amorphous multicomponent oxide with In, Ga and Zn cations in a mole ratio of 5:1:3, O atom (bonded to 2 In and 1 Ga; 3.88 Å from the defect) at interstitial H (charge +1; as a hydroxyl; nearest metals In at 2.5 Å, In at 2.5 Å, In at 3.0 Å, In at 3.0 Å and In at 3.0 Å) | LAK on r2SCAN geometries (remark: such values missed their lab check; a learned potential made the glass; the sign means little, as η is near 1) | ¹⁷O quadrupole coupling C_Q (eQV_zz/h) -4.14 MHz
formation of Cu(SiH$_{2}$Cl)ClI from CuI and SiH$_{2}$Cl$_{2}$ by gas-phase oxidative addition | transition-state theory with Eckart tunneling on PBE0-D3(BJ)//ωB97X-D3(BJ) (remark: the same calculation in ωB97M-V missed its lab check on rates; needs a change of spin, so may be far slower; may be far slower at low pressure; a path in another spin may be far faster) | base-10 logarithm of the bimolecular rate constant in cm³ molecule⁻¹ s⁻¹ for the triplet path at 100 °C in the high-pressure limit -38.5 | base-10 logarithm of the bimolecular rate constant in cm³ molecule⁻¹ s⁻¹ for the triplet path at 200 °C in the high-pressure limit -33.0 | base-10 logarithm of the bimolecular rate constant in cm³ molecule⁻¹ s⁻¹ for the triplet path at 300 °C in the high-pressure limit -29.5 | base-10 logarithm of the bimolecular rate constant in cm³ molecule⁻¹ s⁻¹ for the triplet path at 400 °C in the high-pressure limit -27.0
gas-phase electron-impact dissociative ionization e + BCl(AsH$_{3}$) → BCl⁺ + AsH$_{3}$ + 2e | r2SCAN-D4//ωB97X-D3(BJ) (remark: not checked against measurements; the neutral has a lower form) | 0 K thermochemical threshold energy 9.62 eV
gas-phase dissociative electron attachment e⁻ + CuH(vtms) → CuH⁻ + SiMe3(vinyl), vtms: vinyltrimethylsilane | ωB97M-V//ωB97X-D3(BJ) (remark: not checked against measurements) | 0 K thermochemical threshold energy 0.86 eV
gaseous Ru(CO)2(PMe3), name: dicarbonyl(trimethylphosphine)ruthenium | ωB97M-V without VV10//ωB97X-D3(BJ) (remark: not checked against measurements) | mean static electronic polarizability volume α′ 21.1 Å³
MgSiO$_{3}$ with an amorphous structure, one H2 molecule, lowest-energy site in one cell, centered 2.36 Å from the nearest atom of the pristine glass, shortest contact H–O 2.32 Å | PBE0-D3(BJ) on r2SCAN+rVV10 geometries (remark: not checked against measurements; a learned potential made the glass) | dissolution energy (referenced to the free gas, negative if favorable) -0.01 eV
gaseous YO, name: yttrium monoxide | ωB97X-D3(BJ) | zero-point energy correction 0.056 eV | harmonic wavenumber (ω$_{e}$) 900 cm^-1
AlN(0001) with 0.75 ML NH$_{2}$ + 0.25 ML NH$_{3}$ on the surface Al atoms, reaction N-H* + Hf(OtBu)4 → N-Hf(OtBu)3* + tBuOH (Hf(OtBu)4 = tetrakis(tert-butoxo)hafnium), cell footprint 1.00 nm² | optB88-vdW//r2SCAN+rVV10 (remark: r2SCAN+rVV10 missed its lab check on barriers; crowded by its periodic images; the polar slab has an unscreened field) | E$_{a}$ from the adsorbed state 1.16 eV | transition-state level, with the zero of energy at the separated reactants -0.32 eV
2H-WSe2 (P63/mmc), O on Se's site next to P on Se's site, 2H polytype, at the measured lattice, charge -1, atom: W with 1 O at 2.07 Å, 1 P at 2.44 Å and 4 Se at 2.52 to 2.56 Å, 2.1 Å from the defect | HSE06 ΔSCF on r2SCAN geometries (remark: such values missed their lab check, which had only other elements) | W 4f core-electron binding energy shift (ΔCEBE) relative to the pristine lattice -0.32 eV
zinc-blende BN, La$_{\mathrm{B}}$ center, charge state q = 0 | HSE (remark: from a small supercell, whose images affect the defect strongly) | diagonal element of the isotropic on-site force-constant matrix of La 38.9 eV/Å²
MoO(NH3)Cl adsorbed on Mo/N-terminated β-Mo2N(001) | RPBE//rev-vdW-DF2 (remark: the same calculation in rev-vdW-DF2 missed its lab check) | E$_{f}$ [Mo(s)/HCl(g)/NH$_{3}$(g)/H$_{2}$O(g)/H$_{2}$(g) references] -2.35 eV
B at the Mo(110)/TiN(111) coincidence interface with Ti-terminated TiN, one impurity atom per 0.98 nm², near-coincidence match of 14:13 surface cells, in-plane rotation 0.8°, misfit accommodated by straining TiN 0.2% and -2.7% | r²SCAN (remark: this method missed its lab check; an idealized interface, with no sites tried inside the TiN) | Rice-Wang change in work of separation per solute atom, solute on the TiN fracture surface (negative if embrittling) 0.86 eV | W$_{sep}$(segregated) − W$_{sep}$(clean) per unit area, solute on the TiN fracture surface 0.14 J/m^2
the gas-phase dissociative ionization e⁻ + Si(NMe2)(OMe)2 → Si(NMe2)(OMe)⁺ + OCH3 + 2 e⁻ | PBE0-D3(BJ)//ωB97X-D3(BJ) (remark: not checked against measurements) | 0 K thermochemical threshold energy 10.61 eV
C$_{5}$H$_{8}$NO$_{2}$⁻ binding to [Cu(H$_{2}$O)$_{4}$]⁺ in water to give [Cu(C$_{5}$H$_{8}$NO$_{2}$)(H$_{2}$O)] with release of 3 H$_{2}$O, ligand, in any protonation state: L-prolinate | DLPNO-CCSD(T)/CBS//B3LYP-D4 plus ωB97M-V/SMD solvation with no outer waters (remark: the same calculation in ωB97M-V/SMD missed its lab check; the method's mean absolute error on like measurements is 9.5 log units) | binding constant expressed as log10 K at 25 °C 14.6
gas-phase reaction e + MoHCl → MoH + Cl⁺ + 2e | CCSD(T)//ωB97X-D3(BJ) (remark: not checked against measurements) | 0 K thermochemical threshold energy 16.75 eV
InP (F$\bar{4}$3m), Ge_P at the (111) intrinsic stacking fault, defect charge of -1 | HSE06 on r2SCAN geometries (VASP) (remark: not checked against measurements; uncertain by about 0.005 eV from the potential step across the fault) | dopant segregation energy at the site closest to the fault plane, taken from the side of the polar fault with the lower dopant energy, negative values meaning segregation is favored 0.027 eV | minimum segregation energy over sites near the planar fault, for the side of the polar fault on which the defect has the lower energy, negative if bound to the fault 0.005 eV
EtSH adsorbed on amorphous SiO2 with 4.1 F per nm², non-dissociative adsorption, θ = 0.69 nm⁻² | RPBE-D3//r2SCAN+rVV10 (remark: not checked against measurements; one small patch, and a learned potential made the glass; the surface is metastable, as it has a lower form) | adsorption energy, negative when adsorption is favourable -0.44 eV
ZrSi$_{2}$ (Cmcm), (111) surface plane, outer planes as cut: Zr/Zr/Si/Si2 at depths of 0.0/0.7/0.9/1.7 Å, axes: 3.7 × 14.8 × 3.7 Å | optB88-vdW//rev-vdW-DF2 (remark: not checked against measurements) | surface energy (at mid-range chemical potentials) 2.3 J/m^2
Si$_{3}$N$_{4}$/GaN structure with polar interfaces, N atom (bonded to 2 Si at 1.72 to 1.73 Å and 1 Ga at 1.95 Å; 1.3 Å into the amorphous Si3N4 from the interface at the Ga face (0001) of GaN) in a stack | HSE06 ΔSCF (remark: atoms' shifts narrowly missed their lab check; one small model of the interface; includes this model's interface dipole) | N 1s binding energy shift relative to the average inside the GaN layer -0.26 eV
gas-phase reaction [Be(NEt2)2]2 → 2 Be(NEt2)2 | ωB97M(2)//PBE0-D3(BJ) (remark: not checked against measurements) | ΔH$_{diss}$(298 K) 206.9 kJ mol⁻¹
monoclinic ZrO$_{2}$, Re$_{\mathrm{Zr}}$ center, N↑ − N↓ equivalent to 2 μB at q = +1 and 3 μB at q = 0 | DD-r2SCAN (remark: a lower electronic state was found; such values missed their lab check) | FWHM at 0 K of the luminescence from electron capture by a centre of charge +1 0.57 eV
the gas-phase dissociative electron attachment e⁻ + Si(vinyl) → Si + C2H3⁻ | ωB97M-V//ωB97X-D3(BJ) (remark: not checked against measurements) | 0 K thermochemical threshold energy 2.82 eV
amorphous HfO2 with 6.7 OH per nm², reaction tBuCOOH → O2CtBu* + H* (by O-H scission; tBuCOOH = pivalic acid), 1.19 nm² cell, gas at 10 Pa | transition-state theory on rev-vdW-DF2//r2SCAN+rVV10 (remark: this method missed its lab check on sticking probabilities; a lower path may exist; an unconfirmed saddle; one patch of a glass that a learned potential made; other bonds change too; with estimated vibrations) | log k (base 10, k in s⁻¹) for the surface reaction from the adsorbed state at 250 °C 11.4
gaseous dicobalt hexacarbonyl tert-butylacetylene (CCTBA), O atom (bonded to C; one of 6 alike), isolated-molecule calculation | r2SCAN+rVV10 | bond length d(O-C) 1.14 Å